Computed values

With r²SCAN+D3(BJ)-ATM, we obtain for the (001) surface of ScPd in Cmcm (8.9 Å film) a calculated bandgap energy of 0.00 eV. In the lab, bulk ScPd (CsCl type, Pm-3m) shows a band gap of 0 eV (a metal, no gap).

Calculations on the (11-20) surface of Ba2Pd6GaAl in R-3 (10.0 Å film) with HISS yield a calculated bandgap energy of 0.00 eV.

With HISS, we obtain for the (10-10) surface plane of Ca-Ni-Ga compound CaNi2Ga in P6_3/mmc, hexagonal (10.6 Å film) a calculated bandgap energy of 0.00 eV.

With r²SCAN, we obtain for the Fe-Ni-Pt-In compound Fe2NiPt4In in Fmmm, orthorhombic a calculated bandgap energy of 0.00 eV.